[HSE] β-silicon nitride, Vac_Si-Oᵢ complex, charge +3, spin 1/2, about C1 symmetry, nucleus: N with 2 N at 1.35 to 1.36 Å and 1 O at 1.37 Å, part of the defect and with the most spin: principal ¹⁴N hyperfine value (smallest in size) = 31.9 MHz, principal ¹⁴N hyperfine value (middle in size) = 33.1 MHz, principal ¹⁴N hyperfine value (largest in size) = 126 MHz, core-polarization part of the isotropic ¹⁴N hyperfine coupling = -30.7 MHz
[HSE06 ΔSCF on r2SCAN+rVV10 geometries] am-SiO₂ with a surface OH concentration of 4.1 per nm², C atom (in C11H24HfN3; bonded to H, 2 C and Hf; one of 5 alike) of reacted HfCp(NMe2)3 (turned into C11H24HfN3 (with H from the slab, on O)), 0.69 nm⁻² coverage (remark: not checked against measurements; one small patch, and a learned potential made the glass; the surface is metastable, as it has a lower form; other products may be lower): core-level C 1s binding-energy shift (relative to C bonded to H, 2 C and Hf in gaseous HfCp(NMe2)3) = 0.24 eV
[DFT-LDA] rutile-type TiO₂–SiO₂ superlattice with (100) interfaces, 3/1 cation-layer stacking, stress-free P2/m structure, axes of ideal rutile, monodomain, clamped-cell response at 0 K (remark: the same calculation in r2SCAN+rVV10 missed its lab check; undoped rutile TiO2 comes out much too soft): lowest principal static permittivity = 32.2, middle principal static permittivity = 58.3, highest principal static permittivity = 148
[ωB97X-D3(BJ)] gaseous AlHCl2: dipole moment = 1.08 D
[CCSD(T)//PBE0-D3(BJ)] gas-phase reaction CH2CHCHCH2 → CH2CCCH2 + H2 (remark: the same calculation in ωB97M-V missed its lab check on main-group barriers): activation enthalpy at 298 K (one step) = 482.8 kJ/mol
[r2SCAN-D4/SMD//B3LYP-D4] cleavage of the Ge-H bond in Ge(GeH₃)₃-H (Ge cluster model) by aqueous HF₂⁻, 3 additional explicit water molecules, 1 M etchant, direct pathway without adduct formation (remark: this method missed its lab check; ωB97M-V's barriers for Ge and SiGe are far above those from measured etch rates): Gibbs energy barrier at 25 °C (largest rise from the reactants or any minimum reached first) = 122.6 kJ/mol, log10 of the Eyring rate per bond in s⁻¹ (25 °C, 1 mol/L of etchant) = -8.7
[r²SCAN] gallium nitride [P6₃mc], a+c mixed-character threading dislocation, slip vector 1/3⟨11-23⟩, slip plane (11̄00), line sense [0001], minimum-energy core found, supercell with a ±b pair spaced 17 Å apart (remark: not checked against measurements): prelogarithmic elastic factor = 2.103 eV/Å, excess volume per unit length = 0.5 Å³/Å
[r²SCAN] aluminum [Fm3̄m], cleavage fracture on a (111) plane decorated with Te_Al substitutional defects, 3.63 Te atoms/nm² (1 per 4 primitive surface cells), charge-neutral supercell, cleaved between atomic layers 2.30 Å apart (remark: this method missed its lab check; the guests' form in the crystal is probably only metastable): change in the relaxed work of separation per Te atom (its segregation energy from the crystal to the new surface, negative if it embrittles) = -2.62 eV, relative change in the relaxed work of separation (from the pure crystal's) = -80.5 %
[HSE06 on r2SCAN geometries] amorphous oxide with a metal composition of In:Ga:Zn = 3:2:1, O atom (bonded to 4 In; 2.90 Å from the defect) at an O vacancy holding two H (charge +2; as one H on metal and a hydroxyl; the missing O was bonded to 2 In, 1 Ga and 1 Zn; nearest metals Ga at 1.9 Å, Zn at 2.4 Å, In at 2.7 Å, In at 3.0 Å and In at 3.7 Å) (remark: such values missed their lab check; a learned potential made the glass; the sign means little, as η is near 1): quadrupole coupling C_Q of ¹⁷O = 2.67 MHz
[RPBE//rev-vdW-DF2] Rh(EtCp) adsorbed on Rh(111) precovered with 3.0 I per nm², 1.01 nm² cell (remark: the same calculation in rev-vdW-DF2 missed its lab check on clean surfaces): formation energy (against Rh(s), CH4(g) and H2(g)) = 8.16 eV, change in adsorption energy from the clean surface (positive if weaker) = 0.39 eV
[r2SCAN+rVV10] bare RuAl(110), Zn atom (in CH3Zn; bonded to C, and to 2 Ru of the surface) of reacted ZnMe2 (split into CH3Zn (on Ru) and CH3 (on Al and Ru)), coverage 1.00 per nm² (remark: other products may be lower): bond length Zn-C = 1.94 Å, shortest bond length Zn-Ru (to the surface) = 2.53 Å, longest bond length Zn-Ru (to the surface) = 2.54 Å, height above the adsorbate-free surface's top heavy atom = 2.0 Å
[harmonic transition-state theory on RPBE//rev-vdW-DF2] Si₃H₈* → SiH₃SiHSiH₃* + H* on Co/Si-terminated CoSi(100) (remark: it probably has a faster way to split; no saddle was found on the path): log10 of the backward rate constant in s⁻¹ (300 °C, per site at unit coverages) = 7.7, log10 of the reaction probability per collision from the gas (300 °C) = 0.0
[PBE0-D3(BJ)] gas-phase reaction BBr3(C2H4) → BBr3 + C2H4 (remark: a ligand is only loosely held): B-C distance to the leaving ligand in the reactant = 3.514 Å, total Wiberg-Mayer bond order to the leaving ligand = 0.00, Bader charge on the leaving ligand in the reactant = 0.01 e, electronic dissociation energy to unrelaxed fragments = 12 kJ/mol
[rev-vdW-DF2] substitutional Ge at a lattice site 4.0 Å below the ferromagnetic Ni(111) surface: height of Ge above the clean surface's top atoms = -3.99 Å, displacement of Ge from the lattice site = 0.02 Å, distance from Ge to the nearest Ni = 2.48 Å, Bader charge of Ge = 0.26 e, change in the slab's magnetic moment = -2.5 μB, largest displacement of a host atom = 0.05 Å
[RPBE//r2SCAN+rVV10] bulk NiCl2 [R-3m], etch reaction NiCl2(s) + DME(g) → NiCl2(DME)(g) (DME = 1,2-dimethoxyethane) (remark: only r2SCAN+rVV10 has a lab check's verdict): overall reaction energy per atom removed = 0.54 eV
[scalar-relativistic Hartree-Fock] free pair of neutral lithium and zinc atoms, lowest electronic state found, relative to the separated-atom limit (remark: not checked against measurements): interaction energy (0.07 Å apart) = 10995.4 eV, interaction energy (0.1 Å apart) = 6442.3 eV, interaction energy (0.125 Å apart) = 4498.8 eV, interaction energy (0.15 Å apart) = 3283.2 eV, interaction energy (0.2 Å apart) = 1882.0 eV, interaction energy (0.25 Å apart) = 1153.1 eV